Formula	Space group	Case	Theory	Largest persistent d-electron local moment in the paramagnet [μB]	Largest instantaneous d-shell magnetic moment [μB]	Quasiparticle mass enhancement
C3 Si1 Ti1 V1	P3m1	[11-20]–[1-100] shear strain: +3.6%	PBEsol+DMFT	0.138	1.659	1.112